First-principles data

hexagonal Nb3CrS6 (space group P6322, No. 182), Cr_Nb–Nb_Cr double antisite, charge: 0 by DFT-r2SCAN => energy to exchange two nearby atoms 2.15 eV
monoclinic SnAu3P7 (space group P21/m, No. 11), Au-site vacancy (VAu), 2e site, x = 0.07, y = 0.25, z = 0.32, in the growth limit that most favours the defect by r2SCAN with HSE06 band edges => formation energy with Fermi level in mid gap 0.40 eV
monoclinic HgAg2GeTe2Se2 (space group C2, No. 5), (100) surface plane, Ag-terminated, with Te beneath by r2SCAN+rVV10 => outer atoms move out from slab middle (Ag) -1.18 Å
Rb3AsO4 (space group Pnma), (100) surface, ending in O over 2 Rb by DFT-r2SCAN => surface energy 0.41 J/m2
tetragonal ZnAgPtPd (space group P4mm, No. 99), (101) surface plane, terminated by half a plane of Pd, with Zn beneath by DFT-r2SCAN => work function 4.51 eV
hexagonal AgCaSb (space group P63mc, No. 186), (11-20) surface plane, AgCaSb-terminated, with AgCaSb beneath, from the bulk band edges by DFT-HSE06 => electron affinity 3.08 eV
Rb4CdBr6 (space group R-3c), (01-12) surface, ending in Br over 2 Rb, from the bulk band edges by DFT-HSE06 => ionization energy 7.27 eV
monoclinic NbSeCl3 (space group P2/c, No. 13), O-for-Cl substitution (OCl), 4g (0.25, 0.05, 0.8), in the defect's most favourable growth limit by r2SCAN+rVV10 with HSE06 band edges => formation energy with Fermi level in mid gap 1.27 eV